First-principles data

According to AM05+SOC, LaCoAs (I41md, No. 109) (cell parameters taken from LaRhAs) has a magnetic moment of 0.13 μB per atom.
According to r2SCAN+SOC, Ba2CaAu (Amm2, No. 38) has a formation energy of -0.36 eV per atom.